crystal & space group & case & theory & AMSET input high-frequency relative permittivity \\
\hline
AgAsBa$_2$Te & P6$_3$/mmc, No. 194 & temperature: 300, bands: hse06, carriers: holes, doping: 19 & perturbation theory (r2SCAN) & 8.9 \\
STe$_8$ & C2, No. 5 & temperature: 600, bands: hse06, carriers: holes, doping: 19 & perturbation theory (r2SCAN) & 19.6 \\
AuCu$_3$O$_2$ & R$\bar{3}$m, No. 166 & temperature: 900, bands: hse06, carriers: electrons, doping: 19 & perturbation theory (r2SCAN+U) & 7.5 \\
CsSnSb & P63mc & temperature: 600, bands: hse06, carriers: holes, doping: 19 & perturbation theory (r2SCAN) & 9.9 \\
SbSn$_2$Te$_2$ & R3m, No. 160 & temperature: 300, bands: hse06, carriers: electrons, doping: 19 & perturbation theory (r2SCAN) & 39.8 \\
AsCd & Pbca, No. 61 & temperature: 900, bands: hse06, carriers: electrons, doping: 19 & perturbation theory (r2SCAN) & 17.5 \\
AgAlHg$_2$Te$_4$ & I$\bar{4}$2m, No. 121 & temperature: 600, bands: hse06, carriers: holes, doping: 19 & perturbation theory (r2SCAN) & 10.5 \\
CsNbSe$_6$W$_2$ & P$\bar{6}$2m, No. 189 & temperature: 600, bands: hse06, carriers: electrons, doping: 19 & perturbation theory (r2SCAN) & 8.6 \\